1. orthorhombic Rb2PtS2 (Immm), temperature: 300, bands: hse06, carriers: holes, doping: 19: strained cells' stresses (r2SCAN) longitudinal modulus C_L as entered in AMSET 65 GPa
2. rhombohedral LiRhS2 (R-3m), temperature: 300, bands: hse06, carriers: holes, doping: 19: strained cells' stresses (r2SCAN) longitudinal modulus C_L as entered in AMSET 120 GPa